Computed values

Measurements on NaF (Fm-3m) find a band gap of 11.6 eV (NaCl structure). rock-salt NaF (space group Fm-3m) was studied in HSEsol, where its calculated band gap equals 8.54 eV.
Within HSE06, tetragonal tantalum copper silicide (TaCuSi$_2$) (space group P4/nmm) is found to have a bulk elastic modulus of 180 GPa.
Within LDA, rhombohedral ordered Mg$_{0.25}$Cd$_{0.75}$Se$_{0.75}$S$_{0.25}$ (space group R3m) (remark: doubtful) is found to have a static dielectric constant of 9.6.
orthorhombic hafnium tungsten boride (HfWB$_2$) (space group Amm2) was studied in r²SCAN, where its electronic density of states near the Fermi level (within about 0.2 eV) equals 0.155 states/eV per atom, its Fermi-surface average of v$_F$ equals 5.228 10⁵ m/s, its ħω_p (directional average) equals 3.320 eV and its orientation-averaged ρλ product equals 27.14 10⁻¹⁶ Ω m².
When unstrained HfO2 (phase not stated) is measured, the thermal conductivity is 1.67 W/(m K) (311 K). Within PET-MAD-S 1.6 (machine-learned potential), orthorhombic hafnium dioxide (space group Pca2$_1$) (-4.5% uniaxial strain along [001]) is found to have a mean phonon thermal conductivity κ$_{ph}$ at a temperature of 300 K of 13.26 W/(m K) and a lattice thermal conductivity (κ$_{xx}$ + κ$_{yy}$ + κ$_{zz}$)/3 at room temperature with one isotope per element of 13.31 W/(m K).
orthorhombic Rb$_2$PdF$_2$Br$_2$ (space group Pmm2) (on the lattice of Rb2PdF2Cl2) was studied in PBEsol (remark: without LO-TO splitting), where its maximum zone-center phonon frequency (no LO-TO splitting) equals 430 cm^-1.
Within r²SCAN, Sr3CaS4 (space group Cmmm) is found to have a static dielectric constant of 10.9.
Ir5Si (space group Cmmm) was studied in HSE06, where its calculated band gap equals 0.00 eV.